[DFT (PBEsol)] orthorhombic Ni₄VSi₃ [Cmm2]: density of states within about 0.2 eV of the Fermi level = 0.733 states/eV per atom
[DFT (PBEsol)] Cr5Cu [P4/mmm]: density of states within about 0.2 eV of the Fermi level = 0.961 states/eV per atom, shear modulus (Hill average) = 94.70 GPa, Young's modulus (Hill average) = 252.4 GPa, elastic constant C11 = 401.0 GPa, elastic constant C12 = 169.1 GPa, elastic constant C13 = 208.5 GPa
[DFT (PBEsol)] cubic SrNbSe₃ [Pm3̄m]: density of states within about 0.2 eV of the Fermi level = 0.344 states/eV per atom
[HISS] rhombohedral Au₂WSe [R3̄m]: density of states within about 0.2 eV of the Fermi level = 0.508 states/eV per atom, mean Fermi velocity = 3.086 10⁵ m/s
[DFT (PBEsol)] L12 TaCo3 [Pm-3m], +0.75% shear strain between [001] and [110]: density of states within about 0.2 eV of the Fermi level = 0.992 states/eV per atom, mean Fermi velocity = 2.522 10⁵ m/s, energy relative to the unstrained cell = 0.386 meV/atom, shear stress = 1.424 GPa
[v2-sregTM] hexagonal vanadium monoselenide [P6₃/mmc], -1.2% biaxial strain parallel to (101̄0) (remark: not the ground state): density of states within about 0.2 eV of the Fermi level = 0.421 states/eV per atom, mean Fermi velocity = 3.198 10⁵ m/s, spin polarisation near the Fermi level = 10.37 %, largest spin moment on one atom = 2.413 μB
[DFT (r2SCAN)] tetragonal UCoAs₂ [P4/nmm]: density of states within about 0.2 eV of the Fermi level = 0.863 states/eV per atom, spin polarisation near the Fermi level = 62.67 %, largest spin moment on one atom = 1.642 μB
[HSEsol+SOC] rhombohedral Sc₄CdCu₂Zn [R3̄m], (0001) biaxial strain, ε∥ = +1.5%, ε⊥ = 0: density of states within about 0.2 eV of the Fermi level = 0.569 states/eV per atom, energy relative to the unstrained cell = 5.447 meV/atom, mean in-plane stress, positive in tension = 3.031 GPa
[PBEsol+U] cubic Ba₂FePbO₆ [Fm3̄m] (remark: not the ground state): density of states within about 0.2 eV of the Fermi level = 0.156 states/eV per atom, spin polarisation near the Fermi level = 86.25 %, largest spin moment on one atom = 3.715 μB
[rev-vdW-DF2+SOC] trigonal WSnS₂Se₂ [P3̄m1]: density of states within about 0.2 eV of the Fermi level = 0.263 states/eV per atom
[vdW-DF2] hexagonal Zr₄RuAlC₂ [P6̄m2]: density of states within about 0.2 eV of the Fermi level = 0.636 states/eV per atom
[SCAN] rhombohedral Mg₂RhCuO₆ [R3]: density of states within about 0.2 eV of the Fermi level = 0.541 states/eV per atom